Simulation summary

Ni5Au3 in I4/mmm, -3% biaxial strain in the (110) plane by EAM (force field) -> energy relative to the unstrained cell 11.27 meV/atom, mean in-plane stress, positive in tension -4.984 GPa